Computed values

When a neutral Sb atom on Si's site in H-covered Si(001)-2×1, strained by +1.5% in its plane (2.44 nm² cell) is calculated with r2SCAN+rVV10, the Hirshfeld charge of the Sb atom (in the top atomic layer) is 0.22 e, the Hirshfeld charge of the Sb atom (in the second atomic layer) is 0.13 e and the Hirshfeld charge of the Sb atom (in the top atomic layer, without that site's H) is 0.05 e.